Calculated properties

compound	space group	case	method	remark	result	measured
B11SiAs2	Cm	middle pair	r²SCAN	doubtful: the reference from which the result counts may be unsound	pair binding energy (negative = bound) 1.084 eV	-
fcc copper(1 1 1) surface	-	slab thickness = 8.2 Å	GGA-PBEsol	-	nearest-neighbor distance averaged over all atoms 2.501 Å; geometric slab thickness excluding atomic radii 6.107 Å; minimum interatomic distance 2.501 Å	-
Mg3Bi	Pm-3m	(111) surface, 15.8 Å film	PBE+D3(BJ)	doubtful: it includes the strain energy of another functional's geometry	γ_surf 0.71 J/m²	-
HfTi2Fe	P4/mmm	(110) surface, 8.4 Å film	WC	doubtful: it includes the strain energy of another functional's geometry	γ_surf 1.89 J/m²	-
RuIr	-	(0001) film, about 9 Å thick ({0001} on the underlying hexagonal axes), with Co for the outermost Ir	GGA-PBEsol	-	net magnetization 0.78 μB/atom	-
InGa₅As₆	P31m	-	GGA-PBEsol	-	volume 23.5 Å3/atom	-
HfO₂ (hafnium dioxide)	-	(100) surface slab, around 9 angstroms thick, outermost hafnium swapped out for tin	GGA-PBEsol	-	electron affinity χ 5.05 eV	-
orthorhombic zinc germanium dinitride(1 0 0) surface	-	slab thickness = 8.3 Å	GGA-PBE	-	electron affinity χ 4.49 eV	-
ordered InSe₀.₅S₀.₅	P-3m1	isolated sheet, 2-layer	vdW-DF-cx	-	electron affinity χ 4.70 eV	-
Cd₂HF₃	Pn-3m	-	GGA-PBEsol	-	m_h* (harmonic average over directions) 0.821 mₑ	-
CdIn₂	C2/m	-	PET-OMAD-S (machine-learned potential)	doubtful: it relaxed to a cell whose proportions differ from the given one's by over 8%	C44 2.87 GPa; VRH Poisson's ratio 0.460; polycrystalline longitudinal elastic wave velocity v_l 2.450 km s⁻¹; transverse sound velocity v_t of the polycrystalline aggregate 0.665 km s⁻¹; Debye temperature derived from elastic moduli 78.11 K	-
InGaNAs	P3m1	-	GGA-PBE	without LO-TO splitting	highest optical phonon frequency at Γ 466 cm^-1	-
eta-MgZn2	P63/mmc	(10-10) surface, 4.5 Å film	r²SCAN	-	density of states within about 0.2 eV of the Fermi energy 0.278 states/eV per atom	-
ordered Si₀.₅Ge₀.₅(0 0 1) surface	Pmma	H-terminated 22.2 Å slab	DFT-LDA	-	electron affinity χ 4.04 eV	-
rutile vanadium(IV) oxide	P4₂/mnm	-	revPBE	-	net magnetization 0.33 μB/atom	-
MoSeTe	P6₃mc	isolated sheet, 4-layer	PBE+D3(BJ)	-	nearest-neighbor distance averaged over all atoms 2.598 Å; height difference Δz between the highest and lowest atoms 23.28 Å; avg. interlayer spacing 6.594 Å	-
Cd₂AsBr	R3m	isolated sheet, 1-layer	HSE	-	computed VBM–CBM gap 0.64 eV	-
GaAl	Pm	Cd substituting for Al (next to 8 Al and 4 Ga), 1 in 16	PW91	doubtful	density of states within about 0.4 eV of the Fermi energy 0.335 states/eV per atom	-
ScInN2	-	(11-20) film, about 7 Å thick, with Y for the outermost Sc	HSE	-	electron affinity χ 2.64 eV	-
Ag₃AsS₄ (silver tetrathioarsenate)	P-43m	Bi_As, 1 out of 4	PET-MAD-S 1.6 (machine-learned potential)	-	energy of substitution 0.36 eV	-
SnPb₃SSe₂Te	Pmmm	-	PET-OMat-S (machine-learned potential)	-	compression modulus 46 GPa	-
ordered ZrSi₀.₅Ge₀.₅(0 1 0) surface	P2₁/m	slab thickness = 3.9 Å	DFT-LDA	-	density of states within about 0.2 eV of the Fermi energy 0.738 states/eV per atom	-
Hf5C4N	R-3m	neutral O interstitial, 30-atom cell	r²SCAN	-	maximum displacement of a host atom from its unrelaxed position 0.246 Å	-
ordered Mo₀.₅W₀.₅S₂	P-6m2	Sb_Mo, -1% (0001) epitaxial strain, dopant fraction 1/4	PBE+D3(BJ)	doubtful	total spin magnetic moment of the cell 0.248 Bohr magnetons; largest atomic spin magnetic moment 0.049 Bohr magnetons	-
ordered Hf₀.₅Zr₀.₅S₂	C2/m	isolated sheet, 1-layer	PBE+D3(BJ)	-	formation enthalpy -1.58 eV atom⁻¹	-
FePTe₃	C2/m	-	rev-vdW-DF2	-	formation enthalpy -0.02 eV atom⁻¹	-
ordered Hf₀.₅Ti₀.₅O₂(0 1 0) surface	P2₁/m	slab thickness = 7.3 Å	GGA-PBE	-	ionisation energy 7.37 eV	-
antifluorite potassium monoxide	Fm-3m	F_O, 1 out of 8	r²SCAN	doubtful	total spin magnetic moment of the cell 0.081 Bohr magnetons; largest atomic spin magnetic moment 0.001 Bohr magnetons	-
corundum-type In2O3	R-3c	neutral In vacancy, 30-atom cell	vdW-DF	-	computed largest spacing between adjacent energy levels near the Fermi level 0.840 eV; computed ε(lowest unoccupied) − ε(highest occupied) 0.000 eV	undoped In2O3 (corundum (α), R-3c): optical gap = 3.7 eV
ZrGeSi₄O₁₂	C222	-	MACE-MPA-0+D3(BJ) (machine-learned potential)	-	formation enthalpy -2.78 eV atom⁻¹	-
ordered Ge₀.₇₅Si₀.₂₅(10-10) surface	P6₃mc	H-terminated 6.9 Å slab	HSE06@PBE	-	electron affinity χ 3.22 eV	-
TiW₂(1 1 0) surface	C2/m	slab thickness = 7.8 Å	GGA-PBE	-	computed VBM–CBM gap 0.00 eV	-